r2SCAN+DMFT at 600 K with a fixed double counting gives spinel CdCr2S4 (Fd-3m) a magnetic-ion contribution to the states at the poorer edge of the DMFT gap (0 if there is no gap or a wide band sets it) of 33 % and an average long-lived magnetic moment of the Cr atoms from DMFT of 3.08 μB. r2SCAN predicts that Al2GeTe (I-42d) has a cell volume per atom of 27 Å³ per atom. r2SCAN predicts that the (11-20) surface of Er3Co2Ga4 (P-6) has an E_surf of 1.5 J/m^2. r2SCAN+rVV10 predicts that strontium peroxide (SrO2) (I4/mmm) has a bulk modulus B of 92 GPa. r2SCAN+U+rVV10 predicts that PtVO4 (I41md) has a calculated lowest direct bandgap of 1.11 eV. r2SCAN gives YTi4N6 (C2) a cell volume per atom of 11 Å³ per atom. r2SCAN predicts that Tc2Co3Al (Cmmm) (without spin polarization) has a density ρ of 9.22 g/cm³, a cohesive energy per atom of 5.02 eV atom⁻¹ and a Fermi-level density of states of 0.893 per eV per atom. r2SCAN predicts that V12FeGa3 (Pmmm) has a maximum on-site magnetic moment of 1.71 μB, a magnetisation μ0M of 0.12 T, an absolute DOS spin polarization at EF of 12 % and a magnetic energy difference ΔE = E_other − EFM (lowest-energy other order) of 7 meV per magnetic atom. derived from r2SCAN and from diffusion Monte Carlo on cohesion (with LDA's fixed nodes) predicts that yttrium borate (YBO3) (Cmcm) has a DMC cohesive energy density of 0.659 eV/Å³. derived from G0W0@HSE06 gives Ca3Al3N5 (P-1) a G0W0 correction to the HSE06 band gap of 0.71 eV. r2SCAN predicts that the (001) surface of Fe3GaAl2 (P4/mmm) has an E_vac − EF of 4.4 eV. r2SCAN+U predicts that trititanium pentoxide (Ti3O5) (C2/m) has a maximum on-site magnetic moment of 0.59 μB, a magnetisation μ0M of 0.00 T and a magnetic energy difference ΔE = E_other − EFM (lowest-energy other order) of -65 meV per magnetic atom.